Calculated properties

formula  space group  system  functional  DOS near E$_F$ (about ±0.2 eV) [states/eV per atom]  energy difference ΔE with respect to the unstrained lattice [meV atom⁻¹]  direction-averaged in-plane stress σ$_{ip}$ (positive for tension) [GPa]
cobalt monoboride (CoB)  Pnma, #62  (010) biaxial strain, ε = -3%  PBEsol  0.160  23.94  -17.82